DFT-r2SCAN run on Ga2PSb [R3m, rhombohedral], +1.2% uniaxial strain along [0001] finished: average transverse strain = -0.219 %
DFT-r2SCAN run on Na2P2Th [P-3m1, trigonal], +1.5% uniaxial strain along [0001] finished: average transverse strain = -0.289 %
DFT-r2SCAN run on CoNiSi2Zr [I-4m2, tetragonal], -2% uniaxial strain along [001] finished: average transverse strain = 0.702 %
DFT-r2SCAN run on Ge3LaPt [I4mm, tetragonal], +1.5% uniaxial strain along [001] finished: average transverse strain = -0.443 %
DFT-r2SCAN run on In5Ga2Sb3As4 [R3m], -2.4% uniaxial strain along [0001] finished: average transverse strain = 0.578 %
r2SCAN+D3(BJ) run on S7SeSn2Ta2 [P3m1, trigonal], +0.75% uniaxial strain along [11-20] finished: average transverse strain = -0.178 %
DFT-r2SCAN run on NiAs-type titanium(II) sulfide, -3.6% uniaxial strain along [1-100] finished: average transverse strain = 1.010 %
DFT-r2SCAN run on Hf2ZrRh [P4/mmm], -1.6% uniaxial strain along [110] finished: average transverse strain = 0.600 %